Simulation summary

[r2SCAN+SOC] La2Ni2Zn intermetallic (Immm, No. 71), r2SCAN-relaxed structure, a < b < c: ballistic-limit conductance per cross-sectional area, current crossing the (111) plane = 0.492 ×10¹⁵ S/m²
[PBE0-D3(BJ)] gas-phase reaction BiPhCl2 → BiCl2 + Ph: r(Bi-C), leaving ligand, reactant geometry = 2.223 Å, summed Wiberg-Mayer bond order to the departing ligand = 0.90, relaxed force constant of the bond that breaks = 199 N/m, Q_Bader(L), L = leaving ligand, reactant geometry = -0.28 e, electronic bond dissociation energy without fragment relaxation = 270 kJ/mol
[r2SCAN-D4//ωB97X-D3(BJ)] the gas-phase dissociative electron attachment e⁻ + Si(CF3)F → SiF⁻ + CF3 (remark: not checked against measurements): thermodynamic energy threshold E_thr at 0 K = 1.74 eV
[transition-state theory on optB88-vdW//r2SCAN+rVV10] amorphous Si3N4 with 4.3×10¹⁴ cm⁻² NH2 and 4.3×10¹⁴ cm⁻² NH, RuO4 adsorbed on a full inhibitor layer of acetylacetone (enol) (bound by Hacac + NH2* → C5H7O2* + NH3; 3.4 per nm²), less one molecule per cell,, slab cell with a surface area of 1.16 nm² (remark: not checked against measurements; one patch of a glass that a learned potential made; the slab has a lower form; with estimated vibrations): Arrhenius activation energy of molecular desorption at 250 °C = 0.58 eV, log10 of the rate coefficient for molecular desorption in s⁻¹ at 150 °C = 8.5, log10 of the rate coefficient for molecular desorption in s⁻¹ at 250 °C = 9.9, log10 of the rate coefficient for molecular desorption in s⁻¹ at 350 °C = 10.7
[HISS] Si vacancy with added 2 H near the interface of Si3N4 on Si(001), at a depth of 3.8 Å in the Si from interface 1 (remark: one site in one model; the same calculation in HSE06 missed its lab check): ε(+2/+1) − E_VBM, Si = 0.13 eV, ε(+1/0) − E_VBM, Si = 0.70 eV, ε(0/-1) − E_VBM, Si = 1.04 eV
[harmonic transition-state theory on r2SCAN+rVV10//rev-vdW-DF2] surface reaction AlH(N(CH3)3)(ads) → Al(N(CH3)3)(ads) + H(ads) on Ir(111) (remark: the same calculation in rev-vdW-DF2 missed its lab check on barriers; a bond is so stretched that an adsorbate may be little more than its pieces): lg(k_fwd/s⁻¹) at 200 °C = 11.9, lg(k_fwd/s⁻¹) at 300 °C = 12.1, lg(k_fwd/s⁻¹) at 400 °C = 12.3
[transition-state theory on r2SCAN+rVV10] amorphous Al2O3 with 7.2 OH per nm², tetrakis(dimethylamido)hafnium adsorbed on a full inhibitor layer of bis(dimethylamino)dimethylsilane (bound by SiMe2(NMe2)2 + H* → SiC4H12N* + C2H7N; 1.8 per nm²), 1.11 nm² cell, gas at 10 Pa (remark: not checked against measurements; one patch of a glass that a learned potential made; the slab has a lower form; with estimated vibrations): base-10 logarithm of the equilibrium fractional coverage of the intact adsorbate at 250 °C, without reactions = -9.9
[GGA-PBEsol] the Sc adatom on Al/Sc-terminated L12 Al3Sc(211), ideal cut, lowest-energy termination (remark: the same calculation in r2SCAN missed its lab check on pure metals' adatoms; a lower path may exist): migration barrier perpendicular to [01-1] = 1.62 eV, E_f + Em, diffusion ⊥ [01-1], stoichiometric, 300 °C = 2.98 eV, diffusion barrier across [01-1] measured from the lowest-energy metastable state on the pathway = 1.46 eV
[ωB97M-V/SMD//B3LYP-D4] the aqueous cleavage of the In-O bond of In(OH)2(H2O)-OIn(OH)2(H2O) (a cluster model of In2O3) by HF2⁻, 3 further explicit waters, etchant at 1 mol/L, a path on which the metal first binds the new group (remark: this method missed its lab check; includes the metal's uptake of water; the metal may hold too few waters; forms with a further bridge, which can be much lower, were left out): ΔG(separated reactants → product complex) at 25 °C = -53.4 kJ/mol
[optB88-vdW//rev-vdW-DF2] (2 1 0) titanium monosilicide surface (Pnma, No. 62), outer planes as cut: Si2/Ti2/Ti2/Si2 at depths of 0.0/0.1/0.6/0.8 Å, axes: 6.5 × 3.6 × 5.0 Å (remark: not checked against measurements): specific surface energy = 1.63 J/m2
[r²SCAN] diamond cubic Si (Fd-3m), S on Si's site, charge 0 (remark: such values missed their lab check; the neighbour's shift is probably too high; one k-point can split like atoms by about 0.3 eV; the frozen core may make Si's shifts 10 to 20% too large): initial-state Si 2p core-level binding energy shift relative to the pristine crystal for an atom 2.4 Å from the defect center = 0.79 eV, mean initial-state Si 2p binding energy shift of 3 atoms at 2.5 Å from the defect centre, relative to the pristine crystal = 0.56 eV, mean initial-state Si 2p binding energy shift of 6 atoms at 3.8 Å from the defect centre, relative to the pristine crystal = 0.12 eV, mean initial-state Si 2p binding energy shift of 5 atoms at 3.9 Å from the defect centre, relative to the pristine crystal = 0.07 eV
[r2SCAN+rVV10] free-standing (100) slab of tetragonal (P42/nmc) HfO2 with 6 cation layers, indexed with a = 3.6 Å, b = 3.6 Å, c = 5.2 Å, no adsorbates (remark: not checked against measurements; the film left that phase as it relaxed, and what it became depends on the search): mean Bader charge of the cations in cation layer 1, counted inward from the surface and averaged over the two faces = 2.60 e, mean Bader charge of the cations in cation layer 2, counted inward from the surface and averaged over the two faces = 2.63 e, mean Bader charge of the cations in cation layer 3, counted inward from the surface and averaged over the two faces = 2.64 e
[r²SCAN] P segregant at the coincidence interface between Mo(110) and β-Si3N4(0001), solute coverage 1 atom per 1.05 nm², 15:2 coincidence cell, 19.5° rotation, Si3N4 strained 3.6% and 1.5% (remark: not checked against measurements; an idealized interface, with no sites tried inside the Si3N4; the fracture surfaces are metastable): free-surface segregation energy in molybdenum, solute on the Mo fracture surface, referenced to a bulk substitutional site (negative if bound) = -2.57 eV
[r²SCAN] a-InGaZnO4 model prepared by cooling at 3 K/ps, O atom (bonded to 2 In, 1 Ga and 1 Zn at 1.97 to 2.26 Å), melt-quench model no. 1, without defects (remark: such values missed their lab check; a learned potential made the glass): NQCC C_Q for ¹⁷O = 1.69 MHz, asymmetry parameter of the nuclear quadrupole interaction = 0.53
[RPBE//r2SCAN+rVV10] (110) surface of molybdenum carrying 0.9 F per nm² on the terrace, etch step *MoO2F + *F → MoO2F2(g) (the Mo is an adatom, and takes F from the terrace), A = 1.12 nm² per surface cell (remark: not checked against measurements): activation energy Ea = 0.62 eV, reverse reaction barrier with the products still adsorbed = 0.13 eV, max_(i<j) (Ej − Ei) along the reaction path, including desorption = 2.59 eV
[DD-r2SCAN] diamond-cubic germanium, substitutional O atom, total spin moment of 0 μB in the 0 charge state and 1 μB in the -1 charge state (remark: it has rearranged away from the named sites): acceptor level (0/−) above Ev = 0.25 eV, acceptor level (0/−) below Ec = 0.46 eV; vs experimental value: Ge (Fd-3m): defect level above the valence band = 0.3 eV (for O, acceptor (0/-), substitutional)
[HSE] F adatom on a freestanding h-BN monolayer (remark: not checked against measurements): binding energy of the free neutral atom to the sheet (positive if bound) = 1.11 eV
[transition-state theory on r2SCAN+rVV10] methylated amorphous SiO2 as a model for SiOCH, with 2.8 Si–CH3 nm⁻² and 1.4 OH nm⁻², reaction O-[C4H12NSi]* + MoO2Cl2 → O-MoOCl2(O[C4H12NSi])* at a full inhibitor layer of bis(dimethylamino)dimethylsilane (bound by SiMe2(NMe2)2 + H* → SiC4H12N* + C2H7N; 0.7 per nm²), surface cell area 1.45 nm², p = 10 Pa (remark: not checked against measurements; from a constrained structure, not a true saddle; one patch of a glass that a learned potential made; the product can fall back, so it assumes a further step that takes 1 s; the slab may have a lower form; with estimated vibrations): common logarithm of the net per-site reaction rate in s⁻¹ at 250 °C, competition from other reactions ignored = -11.6, common logarithm of the net per-site reaction rate in s⁻¹ at 400 °C, competition from other reactions ignored = -10.2, common logarithm of the net per-site reaction rate in s⁻¹ at 550 °C, competition from other reactions ignored = -10.7
[ωB97X-D3(BJ)] formation of MoH(SiH3O)Cl4 from MoOCl4 and SiH4 via gas-phase addition (remark: a species has a lower, rearranged form): Si···H separation in the product after cleavage of this bond = 4.27 Å, Mayer bond order of the broken Si-H bond in the product = 0.00, r_Mo–H (new bond, product geometry) = 1.62 Å, product Mayer bond order for the newly created Mo–H bond = 0.86, r_Si–O (new bond, product geometry) = 1.69 Å, product Mayer bond order for the newly created Si–O bond = 0.89
[PBE0-D3(BJ)//ωB97X-D3(BJ)] removal of one fluorine atom from an isolated ZrF(OH) molecule to leave Zr(OH) (remark: not checked against measurements; a ground state's spin is unsure): BDE(0 K) = 6.74 eV
[detailed balance with unit sticking on rev-vdW-DF2] HCl on Si-terminated NiSi2(111) (remark: this method missed its lab check on binding energies): desorption rate constant at 200 °C, log10(k/s⁻¹) = 12.0, desorption rate constant at 300 °C, log10(k/s⁻¹) = 12.2, desorption rate constant at 400 °C, log10(k/s⁻¹) = 12.3
[r2SCAN ΔSCF on r2SCAN+rVV10 geometries] MgO with a hydroxylated (111) face carrying bridging OH at an areal density of 13.1 nm⁻², O atom (bonded to O of the surface; accepting 2 H bonds from O) of adsorbed atomic O, coverage 1.09 × 10¹⁴ cm⁻² (remark: at best metastable, as a reacted form is lower; less sure, as electrons probably drifted into a level that the hole pulls down): binding energy Eb of the oxygen 1s level with respect to the vacuum level of the surface without adsorbates (calibrated to one measured line) = 533.79 eV, O 1s chemical shift referenced to the substrate's own O 1s line = 1.56 eV, final-state (screening) contribution to the O 1s binding energy shift from the substrate line = 0.02 eV
[r2SCAN+rVV10] freestanding (101)-oriented ZrO2 thin film 6 cation layers thick, cut from the ferroelectric orthorhombic Pca2_1 phase, polar along c, each face carrying 3 H2O per 37 Å² cell, with 1 H⁺ fewer on the positive face and 1 more on the negative face (remark: not checked against measurements): average bond length of OH coordinated to 3 cations on the positively polarized surface = 2.27 Å, Bader charge averaged over OH species bonded to 3 cations at the surface with positive bound charge = -0.68 e
[transition-state theory on optB88-vdW//r2SCAN+rVV10] amorphous MoO3 slab with a surface OH density of 4.1 per nm², modeling the native oxide on molybdenum, reaction HfCp2Me2 → Hf(C5H5)2Me* + Me* (HfCp2Me2 = bis(cyclopentadienyl)dimethylhafnium), surface cell area 1.46 nm², p = 10 Pa (remark: r2SCAN+rVV10 missed its lab check on sticking probabilities; an upper limit; from a constrained structure, not a true saddle; one patch of a glass that a learned potential made; with estimated vibrations): log k (base 10, k in s⁻¹) for the surface reaction from the adsorbed state at 250 °C = 3.6